HSE06 ΔSCF on r2SCAN geometries run on wurtzite ZnO, (Al(Zn) + Cu(Zn)) complex, charge 0, atom: O with 1 Al at 1.80 Å and 3 Zn at 2.02 to 2.03 Å, 1.8 Å from the defect (remark: such values missed their lab check) finished: EB(O 1s) − EB(O 1s, perfect crystal) = 0.67 eV
binary-encounter-Bethe (BEB) theory on G0W0 levels//ωB97X-D3(BJ) run on gaseous MoCpH(CO), name: carbonyl(cyclopentadienyl)hydridomolybdenum (remark: not checked against measurements) finished: total electron ionization (EI) cross-section maximum = 22.9 Å², position of the maximum in the electron ionisation cross-section = 70 eV
HSE06 on r2SCAN geometries run on amorphous Ga-Zn oxide (Ga:Zn = 1:5), O atom (bonded to 2 Ga and 2 Zn; 3.21 Å from the defect) at interstitial H (charge -1; as H on metal; nearest metals Zn at 1.6 Å, Zn at 1.7 Å, Zn at 2.5 Å, Zn at 3.0 Å and Ga at 3.0 Å) (remark: such values missed their lab check; a learned potential made the glass; usually not the lowest form at this charge; includes a lasting rearrangement of the glass) finished: ¹⁷O quadrupole coupling C_Q (eQV_zz/h) = 3.17 MHz
harmonic transition-state theory on r2SCAN+rVV10//rev-vdW-DF2 run on the reaction HCOOH* → CHOH* + O* on Ir(111) precovered with 1.9 (Cp) per nm², 1.61 nm² cell (remark: the same calculation in rev-vdW-DF2 missed its lab check on clean surfaces' barriers; the layer has a lower arrangement that the search missed) finished: lg(k_fwd/s⁻¹) at 200 °C = 3.6, lg(k_fwd/s⁻¹) at 300 °C = 5.0, lg(k_fwd/s⁻¹) at 400 °C = 6.1, log10 of the reverse rate constant in s⁻¹ at 300 °C, per site at unit coverages = 6.2
r2SCAN+rVV10 run on wurtzite GaN co-doped with Be (16.7% of cation sites) and Ge (16.7% of cation sites), stress-free, one quasi-random Ga32Be8Ge8N48 cell, lowest unconstrained path found for polarization reversal in 48 formula units (remark: not checked against measurements) finished: switching barrier Eb = 103.7 meV per formula unit
LAK ΔSCF on r2SCAN geometries run on amorphous In-Zn oxide (In:Zn = 5:1), In atom (neighbours O at 2.01, 2.04, 2.09 and 2.19 Å; nearest metal In at 3.25 Å; 2.42 Å from the defect) at an O vacancy (charge +2; the missing O was bonded to 3 In; nearest metals In at 2.3 Å, In at 2.4 Å, In at 2.4 Å, In at 3.2 Å and In at 3.5 Å) (remark: not checked against measurements; a learned potential made the glass; without the cell's charged background, about 0.2 eV higher per unit of positive charge) finished: In 3d BE shift vs. mean In BE of the defect-free film = 0.52 eV
DD-PBE0 on HSE06 geometries run on wurtzite GaN, (Al(Ga) + F(N)) complex, charge +1, spin 1/2, about Cs symmetry, nucleus: N with 4 Ga at 1.91 to 1.97 Å, 3.75 Å from the atom with the most spin, mean of 2 alike (remark: this charge is never the stable one) finished: isotropic hyperfine parameter A_iso of ¹⁴N = 11.0 MHz, dipolar hyperfine coupling T of ¹⁴N (A∥ = A_iso + 2T) = 1.16 MHz, ¹⁴N quadrupole coupling constant e²qQ/h = 0.51 MHz, Voronoi spin population of the atom = 0.027 electrons
transition-state theory on HSE06-D3(BJ)//r2SCAN+rVV10 with a CCSD(T) cluster correction run on (100) silicon with a 2×1 dimer reconstruction and every dimer atom singly F-terminated, etch step (*Si)2(*SiF)Si• + SF4(g) → (*Si)2(*SiF)SiF + SF3(g) (the dangling bond taking F from SF4), 1.18 nm² cell (remark: this method missed its lab check on barriers; semilocal DFT tends to lower or remove radicals' barriers) finished: log10 of the forward rate per vacant site (s⁻¹) from the gas at a reactant partial pressure of 1 Torr and 25 °C = -2.6, log10 of the forward rate per vacant site (s⁻¹) from the gas at a reactant partial pressure of 1 Torr and 250 °C = -0.5, log10 of the forward rate per vacant site (s⁻¹) from the gas at a reactant partial pressure of 1 Torr and 600 °C = 0.8
LAK on r2SCAN geometries run on non-crystalline In-Zn oxide of metal composition In:Zn = 1:5, O atom (bonded to 2 In and 2 Zn; 3.80 Å from the defect) at an O vacancy holding one H (charge +1; as H on metal; the missing O was bonded to 4 Zn; nearest metals Zn at 1.9 Å, Zn at 2.0 Å, Zn at 2.1 Å, Zn at 3.1 Å and Zn at 3.1 Å) (remark: such values missed their lab check; a learned potential made the glass) finished: ¹⁷O quadrupole coupling C_Q (eQV_zz/h) = -2.92 MHz
DD-r2SCAN run on zinc blende GaAs [F-43m], (Ga(As) + V(As)) complex, net spin 0 μB at charge +1 and 1 μB at charge 0, in a metastable form at charge 0 (remark: such values missed their lab check) finished: Franck–Condon shift dFC in charge state +1, from the geometry of charge state 0 = 0.29 eV, electron–phonon coupling strength (Huang–Rhys factor) in charge state +1, from the geometry of charge state 0 = 29, effective vibrational quantum ħΩ at charge +1 along the generalized coordinate Q between charge states +1 and 0 = 10 meV, Franck–Condon shift dFC in charge state 0, from the geometry of charge state +1 = 0.74 eV, electron–phonon coupling strength (Huang–Rhys factor) in charge state 0, from the geometry of charge state +1 = 44, effective vibrational quantum ħΩ at charge 0 along the generalized coordinate Q between charge states +1 and 0 = 17 meV
ωB97M-V/SMD//B3LYP-D4 run on Si-Si bond oxidation in an aqueous medium with HO2⁻ as the oxidant (silicon represented by a Si(OH)3-SiH2F cluster), 3 further explicit waters, etchant at 1 mol/L, multistep oxidation (remark: this method missed its lab check) finished: free energy of the pre-reaction complex with respect to the isolated reactants at 25 °C = -16.3 kJ/mol, free energy of TS1 (Si–O formation with H transfer) relative to the isolated reactants at 25 °C = -7.8 kJ/mol, G(intermediate) − G(separated reactants) with the bond still intact at 25 °C = -42.6 kJ/mol, ΔG(isolated reactants → TS2) at 25 °C (Si-O formation, Si-Si and O-O cleavage and 3 H transfers in TS2) = -9.1 kJ/mol, product-complex free energy at 25 °C, referenced to the free reactants = -613.7 kJ/mol
HSE06 run on monoclinic HfO2 [P21/c], (F(O) + Nb(Hf)) complex, charge +1, spin 1/2, on the O site with 3 Hf at a mean 2.08 Å, about C1 symmetry, nucleus: Hf with 7 O at 2.04 to 2.28 Å, 3.47 Å from the atom with the most spin (remark: hardly checked against measurements for such a metal; the isotropic part lacks core polarization) finished: ¹⁷⁷Hf A-tensor eigenvalue of smallest magnitude = 7.15 MHz, ¹⁷⁷Hf A-tensor eigenvalue of intermediate magnitude = 7.61 MHz, ¹⁷⁷Hf HFC principal value Aii (greatest in magnitude) = 8.37 MHz
rev-vdW-DF2 run on bare NiAl(110), ordered monolayer of the carboxylic acid C7H5F9O2 (R-COOH → RCOO* + ½ H2, R = 1H,1H,2H,2H-perfluorohexyl), 2.89 molecules per nm², 1 per cell finished: count of tail torsion angles in the gauche state = 0 per cell, mean molecule–substrate bond count = 2 per molecule, average O–Al bond length (molecule–surface) = 1.90 Å
PBEsol run on antipolar orthorhombic (Pbca) Hf0.5Zr0.5O2 with Se on 3.12% of the anion sites, stress-free, one quasi-random Hf16Zr16O62Se2 cell (remark: not checked against measurements) finished: total energy difference with respect to the polar Pca2_1 polymorph = -17.3 meV per formula unit
r2SCAN+rVV10 run on cation-anion co-doped m-HfO2 (P21/c), V on 12.5% of cation sites, N on 6.25% of anion sites, stress-free, one quasi-random Hf28V4O60N4 cell (remark: not checked against measurements) finished: bulk modulus K (VRH) = 170 GPa, isotropic aggregate shear modulus, (GV + GR)/2 = 81 GPa
rev-vdW-DF2 run on the reaction Zr(N(CH3)2)2* → Zr(CH3NCH2)(N(CH3)2)* + H* on Al-terminated D023-ZrAl3(110) (remark: this method missed its lab check; the barrier may be too low, as DFT didn't follow the whole path) finished: transition-state energy relative to the adsorbed reactant = 0.55 eV
LAK on r2SCAN geometries run on a-In–Ga–Zn–O with cation ratio In:Ga:Zn = 2:1:1, O atom (bonded to 2 In and 2 Zn; 3.66 Å from the defect) at two interstitial H from a split H2 (charge 0; as one H on metal and a hydroxyl; the metals nearest to either H are In at 1.7 Å, Zn at 2.5 Å, Ga at 2.6 Å, In at 2.6 Å and Ga at 3.0 Å) (remark: such values missed their lab check; a learned potential made the glass; the structure isn't a minimum in HSE06) finished: ¹⁷O quadrupole coupling C_Q (eQV_zz/h) = -4.58 MHz
r2SCAN+rVV10 run on non-polar orthorhombic (Pbcn) HfO2 with Sr on 6.25% of the cation sites and compensating vacancies on 3.12% of the O sites, with the dopants filling adjacent cation planes in turn, normal to the polar phase's c axis, stress-free, Hf30Sr2O62 cell finished: average Bader charge of Sr = 1.61 e, average Bader charge of Hf = 2.72 e, average Bader charge of O = -1.37 e
rev-vdW-DF2//r2SCAN+rVV10 run on amorphous Si2N2O with surface concentrations [NH2] = 1.7 nm⁻², [OH] = 3.4 nm⁻² and [NH] = 3.4 nm⁻², etch step (*N)(*O)2Si(NH2) + HF(g) + HF(g) → (*N)(*O)SiF(NH2) + *OH + HF(g) (HF breaking the Si-O back bond, with a second HF as the proton's relay), at the Si that starts bonded to O at 1.63, O at 1.64, N at 1.71 and N at 1.72 Å, whose 1.63 Å bond breaks, 1.18 nm² cell (remark: not checked against measurements; its edge-sharing tetrahedra may be unusually reactive; one patch of a glass that a learned potential made; one site of one small amorphous model; the surface is metastable, as it has a lower form) finished: ΔE_rxn with reactants and products at infinite separation = -0.35 eV, ΔE (separated reactants → adsorbed products) = -0.99 eV
r2SCAN on r2SCAN+rVV10 geometries run on pristine (10-10) facet of β-phase Si3N4, surface Si atom (bonded to 3 N, and to O of the adsorbate; 0.3 Å above the adsorbate-free surface's top heavy atom; one of 2 alike) beside reacted acetic acid (split into C2H3O2 (on Si) and H (on N)), coverage 0.76 per nm² (remark: other products may be lower) finished: Bader atomic charge q(Si) in the electronic ground state = 3.11 e, Bader charge of Si with the core hole (hole charge included) = 3.14 e, full span of initial-state Si 2p3/2 XPS shifts within the set of like atoms (highest − lowest) = 0.10 eV
r2SCAN+rVV10//rev-vdW-DF2 run on Ru(C6H6)(chd) adsorbed on Al-terminated RuAl(100) precovered with 1.2 chd per nm², 1.61 nm² cell, chd: 1,3-cyclohexadiene (remark: the same calculation in rev-vdW-DF2 missed its lab check on clean surfaces) finished: Ead (negative = bound) = -0.84 eV, E_ads − E_ads(clean surface), positive if weaker = -0.16 eV
RPBE//rev-vdW-DF2 run on NH2NH/Ru(0001) (methylcyclopentadienyl precoverage 1.9 nm⁻²), 1.59 nm² cell (remark: the same calculation in rev-vdW-DF2 missed its lab check on clean surfaces; the clean surface's cell may differ in width) finished: E_ads − E_ads(clean surface), positive if weaker = 0.52 eV
r2SCAN+rVV10 run on bare Cu2O(111), reaction Si2Cl6 → SiCl3* + SiCl3* (dissociative adsorption; SiCl3 = trichlorosilyl), 1.24 nm² cell (remark: not checked against measurements; other bonds change too) finished: reaction energy relative to the separated reactants = -3.17 eV
PBE0-D3(BJ)/SMD//B3LYP-D4 run on oxidative attack by peroxyacetic acid on the Si–H bond of SiH2(OH)-H in aqueous medium, 3 further explicit waters, etchant at 1 mol/L, multistep oxidation (remark: this method missed its lab check) finished: free energy of the pre-reaction complex with respect to the isolated reactants at 25 °C = 14.5 kJ/mol, free energy of activation from the separated reactants to the first transition state at 25 °C (Si–O bond formation with 2 hydrogen transfers) = 59.9 kJ/mol, Gibbs free energy of the first intermediate (adduct) relative to the separated reactants at 25 °C = 60.3 kJ/mol, Gibbs free energy of the second intermediate (adduct) relative to the separated reactants at 25 °C = 33.0 kJ/mol, Gibbs energy of the third transition state relative to the separated reactants (H-O forms, Si-H breaks, O-O breaks and 3 H transfers, 25 °C) = 80.2 kJ/mol, product-complex free energy at 25 °C, referenced to the free reactants = -426.7 kJ/mol